DFT results

DFT (LDA) predicts that Ag2 Cs1 K1 Te4 Ti1 (Pma2, No. 28) (remark: doubtful: it includes the strain energy of another functional's geometry) has an excess enthalpy over a mechanical mixture of P42/mcm Cs2Ag2TiTe4 and P42/mcm K2Ag2TiTe4 of 5.537 meV per atom.